Q: What does GGA-PBEsol give for the Ga2S3 analogue of monolayer α-In2Se3 (under -1% biaxial strain, homogeneous polarization switching with fixed lattice constants) (remark: not checked against measurements)?
A: The switching barrier is 117.88 meV per 5-atom cell.

Q: What does r²SCAN give for an α-In2Se3-type monolayer of In2Se3 (uniform polarization reversal at fixed lattice) (remark: not checked against measurements)?
A: The switching barrier is 56.67 meV per 5-atom cell.

Q: What does GGA-PBEsol give for the Ga2Se3 analogue of monolayer α-In2Se3 (under -2% biaxial strain, homogeneous polarization switching with fixed lattice constants) (remark: not checked against measurements; the gap closes away from the polar form, so it's sensitive to the k-mesh)?
A: The switching barrier is 87.14 meV per 5-atom cell.

Q: What does GGA-PBEsol give for the In2S3 analogue of monolayer α-In2Se3 (under +4% biaxial strain, homogeneous polarization switching with fixed lattice constants) (remark: not checked against measurements)?
A: The switching barrier is 81.47 meV per 5-atom cell.